Q: What does HSE06 + Boltzmann transport with a constant mean free path give for orthorhombic Mo₂Ni₆P₃ in Pmmn (r2SCAN-relaxed structure, a < c < b) (remark: the same calculation in r2SCAN missed its lab check)?
A: The ordinary Hall effect (OHE) coefficient in a weak a-axis magnetic field at 295 K (negative for electrons) is 5.06 ×10⁻¹⁰ m³/C, the low-field ordinary Hall constant at 295 K for a field applied along the b direction (positive if hole-like) is 5.90 ×10⁻¹⁰ m³/C, the low-field ordinary Hall coefficient R_H at 295 K for B ∥ c is 6.28 ×10⁻¹⁰ m³/C and the ordinary R_H at 295 K (low-field limit, directional average, negative if electron-like) is 5.74 ×10⁻¹⁰ m³/C.

Task: estimate the HSE06 + Boltzmann transport with a constant mean free path result for MoCoB in Pnma (r2SCAN structure, axes b < a < c) (remark: the same calculation in r2SCAN missed its lab check).
Answer: ordinary Hall effect (OHE) coefficient in a weak a-axis magnetic field at 295 K (negative for electrons) 6.84 ×10⁻¹⁰ m³/C, low-field ordinary Hall constant at 295 K for a field applied along the b direction (positive if hole-like) 8.11 ×10⁻¹⁰ m³/C, low-field ordinary Hall coefficient R_H at 295 K for B ∥ c -7.32 ×10⁻¹⁰ m³/C and ordinary R_H at 295 K (low-field limit, directional average, negative if electron-like) 2.54 ×10⁻¹⁰ m³/C

Q: What does PBEsol + Boltzmann transport with a constant mean free path give for costibite CoSbS in Pmn2₁ (r2SCAN-relaxed structure, a < b < c) (remark: the same calculation in r2SCAN missed its lab check; it has a gap, or nearly one, in some functional, so may be no metal; a component's sign depends on the scattering that is assumed)?
A: The ordinary Hall effect (OHE) coefficient in a weak a-axis magnetic field at 295 K (negative for electrons) is -29.0 ×10⁻¹⁰ m³/C, the low-field ordinary Hall constant at 295 K for a field applied along the b direction (positive if hole-like) is 3.88 ×10⁻¹⁰ m³/C, the low-field ordinary Hall coefficient R_H at 295 K for B ∥ c is -16.4 ×10⁻¹⁰ m³/C and the ordinary R_H at 295 K (low-field limit, directional average, negative if electron-like) is -13.8 ×10⁻¹⁰ m³/C.

Q: What does HSE06 + Boltzmann transport with a constant relaxation time give for orthorhombic Sr₃Al₂Ge₂ in Immm (r2SCAN-relaxed structure, a < b < c) (remark: the same calculation in r2SCAN missed its lab check on Hall coefficients for a constant mean free path; so anisotropic that a polycrystal's value can lie far from the mean)?
A: The ordinary Hall effect (OHE) coefficient in a weak a-axis magnetic field at 295 K (negative for electrons) is 6.07 ×10⁻¹⁰ m³/C, the low-field ordinary Hall constant at 295 K for a field applied along the b direction (positive if hole-like) is 1.02 ×10⁻¹⁰ m³/C, the low-field ordinary Hall coefficient R_H at 295 K for B ∥ c is 5.38 ×10⁻¹⁰ m³/C and the ordinary R_H at 295 K (low-field limit, directional average, negative if electron-like) is 4.16 ×10⁻¹⁰ m³/C.

Task: estimate the PBEsol + Boltzmann transport with a constant mean free path result for RbCu4Se3 in P4/mmm (r2SCAN structure) (remark: the same calculation in r2SCAN missed its lab check; so anisotropic that a polycrystal's value can lie far from the mean).
Answer: ordinary Hall effect (OHE) coefficient in a weak a-axis magnetic field at 295 K (negative for electrons) 15.2 ×10⁻¹⁰ m³/C, low-field ordinary Hall coefficient R_H at 295 K for B ∥ c 6.69 ×10⁻¹⁰ m³/C and ordinary R_H at 295 K (low-field limit, directional average, negative if electron-like) 12.3 ×10⁻¹⁰ m³/C

Q: What does LAK + Boltzmann transport with a constant relaxation time give for hexagonal Ba₃CrN₃ in P6₃/m (r2SCAN-optimized geometry) (remark: the same calculation in r2SCAN missed its lab check on Hall coefficients for a constant mean free path; the structure isn't fully relaxed; a component's sign depends on the scattering that is assumed; so anisotropic that a polycrystal's value can lie far from the mean; numerically unsure, as it hardly conducts in one direction)?
A: The ordinary Hall effect (OHE) coefficient in a weak a-axis magnetic field at 295 K (negative for electrons) is 18.5 ×10⁻¹⁰ m³/C, the low-field ordinary Hall coefficient R_H at 295 K for B ∥ c is 584 ×10⁻¹⁰ m³/C and the ordinary R_H at 295 K (low-field limit, directional average, negative if electron-like) is 207 ×10⁻¹⁰ m³/C.

Q: What does LAK + Boltzmann transport with a constant mean free path give for orthorhombic Hf₃Ni₄Ge₄ in Immm (r2SCAN-relaxed structure, a < b < c) (remark: the same calculation in r2SCAN missed its lab check; so anisotropic that a polycrystal's value can lie far from the mean)?
A: The ordinary Hall effect (OHE) coefficient in a weak a-axis magnetic field at 295 K (negative for electrons) is 7.18 ×10⁻¹⁰ m³/C, the low-field ordinary Hall constant at 295 K for a field applied along the b direction (positive if hole-like) is -13.6 ×10⁻¹⁰ m³/C, the low-field ordinary Hall coefficient R_H at 295 K for B ∥ c is 34.1 ×10⁻¹⁰ m³/C and the ordinary R_H at 295 K (low-field limit, directional average, negative if electron-like) is 9.22 ×10⁻¹⁰ m³/C.

Task: estimate the r²SCAN + Boltzmann transport with a constant mean free path result for InP3 in R-3m (r2SCAN structure) (remark: this method missed its lab check; the mean Hall coefficient's sign depends on the scattering that is assumed; the bands' parts of the mean Hall coefficient nearly cancel, so unequal scattering could change even its sign).
Answer: ordinary Hall effect (OHE) coefficient in a weak a-axis magnetic field at 295 K (negative for electrons) 14.9 ×10⁻¹⁰ m³/C, low-field ordinary Hall coefficient R_H at 295 K for B ∥ c 18.1 ×10⁻¹⁰ m³/C and ordinary R_H at 295 K (low-field limit, directional average, negative if electron-like) 16.0 ×10⁻¹⁰ m³/C